HSE06 on r²SCAN geometries predicts that an O atom (neighbours Ga at 1.88 Å (which has 3 O), Zn at 2.00 Å (4 O), Zn at 2.07 Å (4 O), In at 2.29 Å (6 O); 2.72 Å from the defect) at an O vacancy (charge +1; the missing O was bonded to 1 In, 1 Ga and 2 Zn; nearest metals Ga at 1.9 Å, Zn at 2.3 Å, In at 2.4 Å, Zn at 2.4 Å and In at 3.6 Å) in amorphous InGaZnO4 (a-InGaZnO4) (remark: not checked against measurements; a learned potential made the glass; it may ionize in a larger cell; this form is never the stable one in HSE06) has an isotropic ¹⁷O hyperfine coupling of -98.0 MHz, a principal ¹⁷O hyperfine value (smallest in size) of -86.0 MHz, a principal ¹⁷O hyperfine value (middle in size) of -87.0 MHz and a principal ¹⁷O hyperfine value (largest in size) of -122 MHz.